Computed values

Crystal, Space group, Method, Result
Pt2Co4Ni3IrAl10, Cm, MACE-MPA-0 (machine-learned potential), elastic Debye temperature θD 400.5 K
YSc₂ZrSb₂, "I4mm, No. 107", r2SCAN, average DOS within approximately ±0.2 eV of the Fermi level 0.960 states/eV per atom